Hf4SiN2 (Cmcm); LDA; D(E) averaged from about 0.4 eV below to about 0.4 eV above E_F: 0.374 states/eV per atom
sodium strontium orthoborate (NaSrBO3) (P21/c); PBEsol; calculated widest band gap in the vicinity of the Fermi level: 3.919 eV; calculated highest occupied to lowest unoccupied eigenvalue gap: 3.919 eV
Rb3NaW2O8 (P-3m1), Se substituting for O (2-fold site), 1 in 24; HSE12; calculated widest band gap in the vicinity of the Fermi level: 5.251 eV; calculated highest occupied to lowest unoccupied eigenvalue gap: 5.251 eV
MgSc2Mn (P4/mmm), neutral V_Mg center, supercell of 32 atoms; PBEsol; mean outward relaxation of the nearest neighbours around the defect: -0.008 angstrom; maximum host-atom displacement Δr_max: 0.078 angstrom